We ran DFT-PBEsol on InTiN2 (P4/mmm) (remark: doubtful: the cell and its end members may not have kept one structure) and found that its excess enthalpy over a mechanical mixture of Fm-3m TiN and Fm-3m InN is 331.5 meV per atom.